Computed values

Compound & Symmetry & Method & Result \\
\hline
Ni₁₃In₉ & No. 12 & r2SCAN meta-GGA & mean Bader charge (Ni) -0.28 e; mean Bader charge (In) 0.41 e \\
SrNi₂Si & No. 194 & r2SCAN meta-GGA & mean Bader charge (Sr) 1.34 e; mean Bader charge (Ni) -0.58 e; mean Bader charge (Si) -0.19 e \\
RuPS & No. 4 & r2SCAN meta-GGA & mean Bader charge (Ru) 0.43 e; mean Bader charge (P) 0.12 e; mean Bader charge (S) -0.55 e \\
double perovskite NaLa₂OsO₆ & - & r2SCAN meta-GGA & mean Bader charge (Na) 0.86 e; mean Bader charge (La) 2.17 e; mean Bader charge (Os) 2.28 e; mean Bader charge (O) -1.25 e \\
HfAuZn & No. 194 & r2SCAN meta-GGA & mean Bader charge (Hf) 1.76 e; mean Bader charge (Au) -1.70 e; mean Bader charge (Zn) -0.07 e \\
Ti₆CoIr₅ & No. 65 & r2SCAN meta-GGA & mean Bader charge (Ti) 1.51 e; mean Bader charge (Co) -0.57 e; mean Bader charge (Ir) -1.69 e \\
Zr₃PdPt₂InAl₂ & No. 38 & r2SCAN meta-GGA & mean Bader charge (Zr) 1.70 e; mean Bader charge (Pd) -2.52 e; mean Bader charge (Pt) -2.68 e; mean Bader charge (In) -0.07 e; mean Bader charge (Al) 1.43 e \\
Sr₆Bi₂ON & No. 225 & r²SCAN+rVV10 & mean Bader charge (Sr) 1.32 e; mean Bader charge (Bi) -2.16 e; mean Bader charge (O) -1.56 e; mean Bader charge (N) -2.02 e \\
RbY(TeO₃)₂ & No. 62 & r2SCAN meta-GGA & mean Bader charge (Rb) 0.87 e; mean Bader charge (Y) 2.32 e; mean Bader charge (Te) 2.28 e; mean Bader charge (O) -1.29 e \\
V₄Co₂Ir₃ & No. 12 & r2SCAN meta-GGA & mean Bader charge (V) 1.10 e; mean Bader charge (Co) -0.22 e; mean Bader charge (Ir) -1.32 e \\
Mg2InNbN4 & Pmn21 & r2SCAN meta-GGA & mean Bader charge (Mg) 1.70 e; mean Bader charge (In) 1.56 e; mean Bader charge (Nb) 2.35 e; mean Bader charge (N) -1.83 e \\
Mg₆Cu₂Al & No. 71 & r2SCAN meta-GGA & mean Bader charge (Mg) 1.39 e; mean Bader charge (Cu) -2.86 e; mean Bader charge (Al) -2.59 e \\
Sc3ZrCo8 & R3m & r2SCAN meta-GGA & mean Bader charge (Sc) 1.47 e; mean Bader charge (Zr) 1.40 e; mean Bader charge (Co) -0.73 e \\
Sr₂Pt₂Cd & No. 71 & r2SCAN meta-GGA & mean Bader charge (Sr) 1.34 e; mean Bader charge (Pt) -1.31 e; mean Bader charge (Cd) -0.05 e \\
HgBrCl & No. 11 & r²SCAN+rVV10 & mean Bader charge (Hg) 0.81 e; mean Bader charge (Br) -0.34 e; mean Bader charge (Cl) -0.47 e \\
Sr8BiSb5 & I-4 & r²SCAN+rVV10 & mean Bader charge (Sr) 1.37 e; mean Bader charge (Bi) -1.71 e; mean Bader charge (Sb) -1.85 e \\
Mn₅Co₆Si & No. 71 & r2SCAN meta-GGA & mean Bader charge (Mn) 0.51 e; mean Bader charge (Co) -0.45 e; mean Bader charge (Si) 0.14 e \\
NiGa₂ & No. 225 & r2SCAN meta-GGA & mean Bader charge (Ni) -0.65 e; mean Bader charge (Ga) 0.32 e \\
C₁₄H₁₁BrClNO & No. 2 & r²SCAN+rVV10 & mean Bader charge (C) 0.12 e; mean Bader charge (H) 0.11 e; mean Bader charge (O) -1.21 e; mean Bader charge (N) -1.34 e; mean Bader charge (Br) -0.06 e; mean Bader charge (Cl) -0.26 e \\
ScPd₄Ga₃ & No. 166 & r2SCAN meta-GGA & mean Bader charge (Sc) 1.63 e; mean Bader charge (Pd) -0.72 e; mean Bader charge (Ga) 0.42 e \\
La₂NiRh₃Ge₄ & No. 115 & r2SCAN meta-GGA & mean Bader charge (La) 1.59 e; mean Bader charge (Ni) -0.21 e; mean Bader charge (Rh) -0.88 e; mean Bader charge (Ge) -0.08 e \\
YCoZn₄ & No. 216 & r2SCAN meta-GGA & mean Bader charge (Y) 1.59 e; mean Bader charge (Co) -0.29 e; mean Bader charge (Zn) -0.32 e \\
Zr₄Ti₃Co₂ & No. 12 & r2SCAN meta-GGA & mean Bader charge (Zr) 0.48 e; mean Bader charge (Ti) 0.70 e; mean Bader charge (Co) -2.02 e \\
Ti₂Cr₃Si₄ & No. 14 & r2SCAN meta-GGA & mean Bader charge (Ti) 1.33 e; mean Bader charge (Cr) 0.41 e; mean Bader charge (Si) -0.97 e \\
cubic antiperovskite Mg₃AsN & - & r2SCAN meta-GGA & mean Bader charge (Mg) 1.67 e; mean Bader charge (As) -2.46 e; mean Bader charge (N) -2.55 e \\
Rh₃In₃Ga & No. 166 & r2SCAN meta-GGA & mean Bader charge (Rh) -0.75 e; mean Bader charge (In) 0.61 e; mean Bader charge (Ga) 0.41 e \\
TiTaMn₂ & No. 123 & r2SCAN meta-GGA & mean Bader charge (Ti) 1.21 e; mean Bader charge (Ta) 0.62 e; mean Bader charge (Mn) -0.91 e \\
PtCuZn₃Sn₂ & No. 194 & r2SCAN meta-GGA & mean Bader charge (Pt) -1.26 e; mean Bader charge (Cu) -0.39 e; mean Bader charge (Zn) 0.18 e; mean Bader charge (Sn) 0.56 e \\
Ag₂Nb₃TeSe₆ & No. 38 & r2SCAN meta-GGA & mean Bader charge (Ag) 0.31 e; mean Bader charge (Nb) 1.40 e; mean Bader charge (Te) 0.02 e; mean Bader charge (Se) -0.81 e \\
Gd(IO₃)₃ & No. 14 & r2SCAN meta-GGA & mean Bader charge (Gd) 2.30 e; mean Bader charge (I) 2.73 e; mean Bader charge (O) -1.16 e \\
K₂TlYCl₆ & No. 14 & r²SCAN+rVV10 & mean Bader charge (K) 0.87 e; mean Bader charge (Tl) 0.75 e; mean Bader charge (Y) 2.18 e; mean Bader charge (Cl) -0.78 e \\
BaSrGa₂Si₂ & No. 194 & r2SCAN meta-GGA & mean Bader charge (Ba) 1.15 e; mean Bader charge (Sr) 1.35 e; mean Bader charge (Ga) -0.42 e; mean Bader charge (Si) -0.83 e \\